monoclinic Zr₄SeS (C2/m, no. 12) by DFT (PBEsol) => formation energy referenced to the P63/mmc phases of Zr₂S and Zr₂Se 11.27 meV atom⁻¹